Calculated properties

Calculations on Sn2FeNbO6 [P4/mmm, #123] with DFT (PBEsol) yield a N(E) within ~0.2 eV of E_F of 0.337 states/eV per atom, a degree of spin polarisation around E_F of -53.49 % and a highest spin moment of any atom of 2.714 μB.
Calculations on Ga2AsSb [R3m, #160] with DFT (LDA) (remark: doubtful) yield a N(E) within ~0.2 eV of E_F of 0.027 states/eV per atom.